r2SCAN+rVV10 predicts that the reaction GeH4(g) → GeH3* + H* (dissociative adsorption; GeH3 goes to the Sn atom and H to the Ge atom) at neighbouring atoms of two dimers in one row (bare Ge and bare Sn) on clean Ge(001)-2×1 (2.56 nm² cell) has a product-state bond length of the newly formed Ge–Sn bond of 2.61 Å and a product-state bond length of the newly formed H–Ge bond of 1.55 Å.